Computed values

1. ZrO2 + 6.25 at.% Al + 6.25 at.% V (cation basis), orthorhombic Pbca, antipolar, fully relaxed, single Zr28Al2V2O64 SQS: r2SCAN+rVV10 (remark: not checked against measurements) energy relative to the monoclinic phase 49.1 meV per formula unit